Calculated properties

Q: What does MACE-MPA-0 (machine-learned potential) give for tetragonal SrAl₂PbO₆ (P4/mmm, #123)?
A: The average volume per atom is 11.3 Å^3/atom.

Task: estimate the GGA-PBEsol result for tetragonal MgAlCH (P4/mmm, #123) (+0.75% uniaxial strain along [110]).
Answer: DOS near EF (about ±0.2 eV) 0.112 states/eV per atom, total energy per atom referenced to zero strain 0.243 meV/atom and uniaxial stress (tension positive) 1.083 GPa

Task: estimate the SevenNet-0 (machine-learned potential) result for tetragonal ordered Cs₀.₅Rb₁.₅HBr (I4/mmm, #139).
Answer: incompressibility 23 GPa

Task: estimate the MACE-MPA-0 (machine-learned potential) result for orthorhombic lead indium niobate (Amm2, #38).
Answer: average volume per atom 15.2 Å^3/atom

Q: What does PBE+D3(BJ) give for NiPS3 (C2/m)?
A: The magnetic moment per atom is 0.00 μB/atom.

Q: What does r²SCAN give for tetragonal HfZr₂NbO₈ (P4̄m2, #115) (at 8 GPa) (remark: doubtful)?
A: The DOS near EF (about ±0.4 eV) is 0.249 states/eV per atom.

Q: What does GGA-PBEsol give for Mn6SiSnC2 (P4/mmm) (+2.4% biaxial strain in the (001) plane, other dimensions held)?
A: The nearest-neighbor distance averaged over all atoms is 2.069 Å, the min. Si–1NN distance is 2.632 Å and the longest Si bond length in the first coordination shell is 2.746 Å.

Task: estimate the DFT-LDA result for orthorhombic Zn₃SSeTe (Imm2, #44).
Answer: direction-averaged hole mass mh (harmonic mean) 0.235 m_0